DFT results

NH3 adsorbed on Al/Ru-terminated RuAl(110) was studied in optB88-vdW//rev-vdW-DF2 (remark: the same calculation in rev-vdW-DF2 missed its lab check on binding energies), where its adsorption Gibbs free energy ΔG_ads(T, p) at T = 200 °C and p = 10 Pa, harmonic approximation equals 0.07 eV, its adsorption Gibbs free energy ΔG_ads(T, p) at T = 300 °C and p = 10 Pa, harmonic approximation equals 0.28 eV and its adsorption Gibbs free energy ΔG_ads(T, p) at T = 400 °C and p = 10 Pa, harmonic approximation equals 0.49 eV.